DFT results

formula; symmetry; case; method; theoretical energy band gap [eV]
NaCaP; F-43m; (110) surface, 9.5 Å film; optB88-vdW; 1.19
IrZn2Ge; P63/mmc; (0001) surface, 4.1 Å film; DFT-HSE06; 0.00
monoclinic K2HOCl; P2_1/m, No. 11; -; HISS; 6.28
PtPdCu2 intermetallic; -; (110) film, ~8 Å thick; DFT-HSE06; 0.00